Simulation summary

Nb in Im$\bar{3}$m, cubic, diffusion of the Ge$_{\mathrm{Nb}}$-V$_{\mathrm{Nb}}$ complex, path: the lowest for long-range travel by RPBE (remark: an unconfirmed saddle; the same calculation in PBEsol missed its lab check) → lowest eigenvalue of the saddle-point elastic dipole tensor relative to the orientation-averaged ground state (positive for lattice expansion) 1.0 eV, ΔP$_{2}$ (ΔP$_{1}$ ≤ ΔP$_{2}$ ≤ ΔP$_{3}$), principal values of the saddle-point elastic dipole minus the orientation-averaged ground-state dipole, positive = expansive 3.1 eV, ΔP$_{max}$, largest principal elastic dipole of the transition state after subtracting the orientation-averaged ground-state dipole (positive for dilatation of the crystal) 3.1 eV
one K atom on free-standing monolayer 1T-ZrS2 with one S vacancy in the upper face, at its deepest site by r2SCAN+rVV10 (remark: the spin state depends on the k-mesh) → m$_{Hirshfeld}$(K) 0.00 Bohr magnetons, total magnetization 1 Bohr magnetons
bixbyite In$_{2}$O$_{3}$, defect pair of a fluorine-for-oxygen substitution and a nitrogen-for-oxygen substitution, ground-state configuration in each charge state by HSE06 (remark: the supercell may bias an open shell's anisotropy; its two charges lie on unlike sites or axes; a charge isn't stable at this strain; not checked against measurements) → (+1/0) transition level above the valence band maximum under -2% biaxial (001) in-plane strain, for the lowest-energy orientation 1.347 eV, (+1/0) transition level above the valence band maximum under +2% biaxial (001) in-plane strain, for the lowest-energy orientation 1.369 eV, ε(+1/0) − E$_{VBM}$ for the lowest-energy orientation under [110] uniaxial stress at -1% strain 1.358 eV
ordered Ge$_{0.25}$Si$_{0.75}$ in P$\bar{4}$m2, tetragonal, tantalum-for-silicon substitution, ordered alloy, Wyckoff position 2g with 2 Si and 2 Ge neighbors at an average distance of 2.38 Å by DD-RSH-CAM (remark: a charge may not be stable; this method missed its lab check on levels) → zero-phonon line (ZPL) for hole capture at q = 0 0.47 eV
pair of neutral C and Au atoms in vacuum, b = 0 trajectory on the lowest electronic state found, as a function of relative translational energy by scalar-relativistic CCSD(T) (remark: not checked against measurements) → r$_{min}$(E = 1 eV) 1.449 angstrom, r$_{min}$(E = 3 eV) 1.386 angstrom, r$_{min}$(E = 10 eV) 1.253 angstrom, r$_{min}$(E = 30 eV) 1.077 angstrom, r$_{min}$(E = 100 eV) 0.857 angstrom, r$_{min}$(E = 300 eV) 0.659 angstrom
RhSi in Pnma, orthorhombic, silicon self-interstitial, non-split, open-site interstitial, lowest E$_{f}$ of those found by PBEsol + dilute-defect thermodynamics with r2SCAN vibrations (remark: not checked against measurements) → log10 c$_{eq}$ (per lattice site) at 400 °C, stoichiometric composition -21.0, log10 c$_{eq}$ (per lattice site) at 400 °C, Rh-rich by 0.2 at.% -30.1, log10 c$_{eq}$ (per lattice site) at 400 °C, Si-rich by 0.2 at.% -12.1
the aqueous cleavage of the Ge-Ge bond of GeH2(GeH3)-GeH3 (a cluster model of germanium) by F⁻ with NH4⁺, 3 further explicit waters, etchant at 1 mol/L, its parts already together, an alternative to the lowest path found, direct path with no adduct by ωB97M-V/C-PCM//B3LYP-D4 (remark: this method missed its lab check; rough, as a constrained structure stands in for a saddle; ωB97M-V's barriers for Ge and SiGe are far above those from measured etch rates) → Gibbs free energy of activation ΔG‡ at 25 °C for the greatest climb from the reactants or any previously reached minimum 161.5 kJ/mol
isolated slab with 2 metal-atom layers built from bulk P42/nmc HfO$_{2}$ in the (101) orientation, Miller indices referred to a 3.6 × 3.6 × 5.2 Å cell, 4 H$_{2}$O adsorbed per 45 Å² surface cell on each side by r2SCAN+rVV10 (remark: not checked against measurements; it may have no barrier to the lower form; only metastable) → effective coordination number (ECN) in cation layer 1 from the surface, top and bottom averaged 5.9
aqueous C7H4NO4⁻, singlet, protonated at ring N; ligand, in any protonation state: dipicolinate by ωB97M-V/SMD//B3LYP-D4 with no outer waters → most negative IAO atomic charge among the donor atoms -0.73 e, max q$_{IAO}$(H) 0.373 e
RhAl deposition via RhCl(PF3)2(g) + 2 Al(CH3)3(g) → RhAl(s) + Al(CH3)2Cl(g) + 2 PF3(g) + 4 CH3(g) by RPBE//rev-vdW-DF2 (remark: this method missed its lab check, putting depositions too far uphill) → ΔE$_{elec}$ of reaction 3.49 eV, reaction free energy ΔG(T = 200 °C, p$_{i}$ = 1 bar for each gas) 0.47 eV, reaction free energy ΔG(T = 300 °C, p$_{i}$ = 1 bar for each gas) -0.07 eV, reaction free energy ΔG(T = 400 °C, p$_{i}$ = 1 bar for each gas) -0.60 eV
isolated slab with 5 metal-atom layers built from bulk P42/nmc ZrO$_{2}$ in the (101) orientation, Miller indices referred to a 3.6 × 3.6 × 5.2 Å cell, 3 NH$_{3}$ adsorbed per 45 Å² surface cell on each side by r2SCAN on r2SCAN+rVV10 geometries (remark: not checked against measurements; it may have no barrier to the lower form; sensitive to the arrangement of H; only metastable) → magnitude of the vacuum potential step across the slab 0.00 eV
Ta in Im$\bar{3}$m, cubic, free-standing 1.82 nm thick (100) film, 11-layer slab by RPBE on rescaled r2SCAN geometries → DOS at E$_{F}$ 1.20 states/(eV atom)
N at a subsurface interstitial site of Al-terminated RuAl(100), 9.8 N/nm² adlayer (7 per cell), weakest-bound atom placed in its most stable position at most 2.15 Å beneath the surface, all others adsorbed by rev-vdW-DF2 → lowest of the three N normal-mode frequencies in a rigid host 487 1/cm, intermediate frequency among the three frozen-host vibrational modes of the nitrogen atom 534 1/cm, highest of the three N normal-mode frequencies in a rigid host 647 1/cm
In-site-doped InGaZnO$_{4}$ (R3m, W/(W + In) = 6.25 at.%, N_W = 7.7×10²⁰ cm⁻³), crystal with Ga and Zn in separate layers, periodic array of neutral dopants, at the undoped r2SCAN lattice, site symmetry 3m, no spin-orbit coupling by r2SCAN (remark: the same calculation in HSE06 missed its lab check; the band is ill-defined, so it's taken as rigid; dopant states pin the Fermi level, so the carrier count is an estimate) → E$_{F}$ − E$_{V}$ 2.472 eV, energy upshift ΔE of the fundamental absorption edge 0.733 eV
gaseous AlC13H27O2, the monomer of Al2(C5H9O2)2(C4H9)4 (C5H9O2 has SMILES [O-]CC1CCCO1, C4H9 has SMILES [CH2-]C(C)C), from the crystal with space group P-1, 1 formula unit per primitive cell by rev-vdW-DF2 → total dipole moment 5.76 D
wurtzite GaN in P6$_{3}$mc, hexagonal, antimony-for-gallium substitution, ground-state configuration in each charge state by HSE06 (remark: not checked against measurements) → relaxation volume in charge state +1 with the Fermi level at the valence band maximum 10.1 Å3, charge-state +1 relaxation volume, Fermi level pinned to the conduction band edge 16.2 Å3, dE_f/dε_∥ ((001) biaxial strain, tension positive, charge state +1, E$_{F}$ = E$_{VBM}$) -201 meV/%, formation energy change per unit tensile strain under [100] uniaxial stress, q = +1, E$_{F}$ at the valence band maximum -68 meV/%
clean MgO(100), etch step Cl2(g) → Cl (on 1 Mg) + Cl (on 1 O) (Cl2 breaking its Cl-Cl bond), supercell cross-section 1.41 nm² by transition-state theory on HSE06-D3(BJ)//r2SCAN+rVV10 (remark: not checked against measurements; a lower path may exist) → log base 10 of the number of barrier crossings per second per open site from the gas at 250 °C and 1 Torr -0.7, log base 10 of the number of barrier crossings per second per open site from the gas at 600 °C and 1 Torr 0.7, base-10 logarithm of the first-order rate constant in s⁻¹ for reaction of the adsorbed reactant at 25 °C -3.1, base-10 logarithm of the first-order rate constant in s⁻¹ for reaction of the adsorbed reactant at 250 °C 3.6, base-10 logarithm of the first-order rate constant in s⁻¹ for reaction of the adsorbed reactant at 600 °C 7.1
amorphous indium gallium zinc oxide with an atomic ratio of In:Ga:Zn = 4:1:1, O atom (bonded to 4 In; 1.79 Å from the defect) at an O vacancy (charge +2; the missing O was bonded to 2 In and 2 Zn; nearest metals In at 2.0 Å, Zn at 2.4 Å, In at 2.7 Å, Zn at 2.8 Å and In at 3.4 Å) by r2SCAN (remark: such values missed their lab check; a learned potential made the glass; includes a lasting rearrangement of the glass) → C_Q (e²qQ/h) of ¹⁷O 3.83 MHz, η$_{Q}$ 0.50
wurtzite GaN with Zn on 8.33% of the cation sites and Nb on 4.17% of the cation sites, stress-free, one quasi-random Ga42Zn4Nb2N48 cell by r2SCAN (remark: the same calculation in r2SCAN+rVV10 missed its lab check) → ε∞ (E ⊥ c) 5.66, high-frequency dielectric constant parallel to the c axis 5.83
Cl_Se in a puckered SnSe single layer without substrate by HSE06 → stable charge state at midgap Fermi level 1 e, most positive stable charge state 1 e, lower limit of the stable charge-state range -1 e
gas-phase ligand exchange between MoCl$_{5}$ and SiH$_{2}$I$_{2}$ to form MoCl$_{4}$I and SiH$_{2}$ClI by transition-state theory with Eckart tunneling on ωB97M-V//ωB97X-D3(BJ) (remark: not checked against measurements) → log10 of the high-pressure-limit rate constant (cm³ molecule⁻¹ s⁻¹) at 100 °C -25.1, log10 of the high-pressure-limit rate constant (cm³ molecule⁻¹ s⁻¹) at 200 °C -23.1, log10 of the high-pressure-limit rate constant (cm³ molecule⁻¹ s⁻¹) at 300 °C -21.8, log10 of the high-pressure-limit rate constant (cm³ molecule⁻¹ s⁻¹) at 400 °C -20.9
(2×1) oxygen-covered W(110) surface (½ ML in threefold sites), H2 adsorbed, simulation cell cross-section 1.13 nm² by rev-vdW-DF2//r2SCAN+rVV10 (remark: not checked against measurements) → adsorption energy for molecular (undissociated) adsorption, negative if favorable -0.06 eV
Rh in Fm-3m, Pb on Rh's site at the coherent twin boundary on (111) by PBEsol on r2SCAN geometries (remark: not checked against measurements) → E$_{seg}$ at the site nearest the fault plane, negative for binding -0.039 eV, ΔE$_{seg}$ (most favorable site near the fault, negative = segregation favored) -0.035 eV
one Pb atom on a perfect, vacancy-free 1H-WS$_{2}$ ML sheet (freestanding) by rev-vdW-DF2 on r2SCAN+rVV10 geometries (remark: the same calculation in r2SCAN+rVV10 missed its lab check) → E$_{sheet}$ + E$_{free}$ atom − E$_{sheet}$+atom at the most stable site 0.99 eV, relative energy of the permeation transition state (reference: isolated atom) 7.12 eV
diamond cubic Si in Fd$\bar{3}$m, cubic, tungsten in an interstitial position, charge state 0, defect concentration 1×10²⁰ cm⁻³, T = 300 K, within the RTA by r2SCAN + T-matrix and Boltzmann transport (remark: this method missed its lab check) → phonon frequency at 50% thermal conductivity accumulation 1.3 THz, phonon mean free path Λ corresponding to a normalized cumulative thermal conductivity of 50% 750 nm
NTa in P$\bar{6}$m2, hexagonal, cobalt-for-tantalum substitution by r2SCAN → Bader charge on Co 0.53 e, Co magnetic moment 1.58 Bohr magnetons, relaxation volume -2.7 Å3, shortest cobalt-nitrogen distance 2.20 angstrom, shortest cobalt-tantalum distance 2.72 angstrom
CCCC* → CCC* + C* on Al/Sc-terminated Al$_{3}$Sc(111) by RPBE//rev-vdW-DF2 → E$_{a}$ from the adsorbed reactant 1.55 eV
gas-phase dissociation ZnEt2(NHMe2)⁻ (in loosely held pieces) → ZnEt(NHMe2)⁻ (as loosely held pieces) + C2H5 by ωB97M-V//ωB97X-D3(BJ) (remark: not checked against measurements; the ion is at best metastable; a dipole-bound anion wouldn't show in this basis) → energy of dissociation at 0 K 1.53 eV
gas-phase dissociation Ga(OEt) → Ga + OEt by PBE0-D3(BJ)//ωB97X-D3(BJ) (remark: not checked against measurements; a structure keeps a stray imaginary mode) → BDE(0 K) 3.87 eV
aqueous conversion of [Co(H2P2O7)(H2O)4] (octahedral, quartet, ligand bound by 2 phosphoryl O, protonated at phosphoryl O ×2) to [Co(H2P2O7)(H2O)5] (octahedral, quartet, ligand bound by 1 phosphoryl O, protonated at phosphoryl O ×2), balanced by liquid water; ligand, in any protonation state: pyrophosphate by r2SCAN-D4/SMD//B3LYP-D4 with no outer waters (remark: not checked against measurements) → ΔG°(25 °C) 6.9 kJ/mol
non-crystalline Ga$_{2}$O$_{3}$, H atom (neighbours Ga at 1.52 Å (which has 4 O); nearest O at 2.39 and 2.53 Å) at an O vacancy holding one H (charge -1; as H on metal; the missing O was bonded to 3 Ga; nearest metals Ga at 1.1 Å, Ga at 1.6 Å, Ga at 2.5 Å, Ga at 3.1 Å and Ga at 3.4 Å) by r2SCAN (remark: such values missed their lab check, which had only other elements; a learned potential made the glass; metals trap two of the electrons, and in HSE06 such forms are almost never as stable as charge +1) → nuclear quadrupole coupling constant C_Q of ²H 0.083 MHz, η$_{Q}$ 0.04
interstitial H in amorphous In-Ga-Zn-O with an In:Ga:Zn atomic ratio of 2:2:1, charge state -1, H–In bond lengths 1.89, 2.04 and 2.22 Å, nearest H–O distance 2.53 Å by r2SCAN (remark: a learned potential made the glass; this method's wavenumbers just missed their lab check) → highest H vibrational frequency in the harmonic approximation 1312 1/cm, Bader charge on H -0.47 e